Compound; Symmetry; Case; Method; Result
CsYCdCl6; P312; -; MS2; calculated direct band gap 4.668 eV
ZnBr3; C2; constrained to the CdBr3 lattice; HSE06; "calculated direct band gap 3.647 eV; harmonic mean of the directional hole effective masses 2.291 mₑ"
ordered Ge0.5Si0.5O2; C2221; (010) in-plane biaxial strain of +1.5%; GW (G₀W₀@PBE); calculated direct band gap 7.467 eV
Ga2Al2Se3S; P3m1; -; LDA; calculated direct band gap 1.348 eV